crystal; symmetry; system; theory; volume [Å³/atom]
HfZrIr6B; F-43m; +3% biaxial strain in the (001) plane; SevenNet-0 (machine-learned potential); 15.2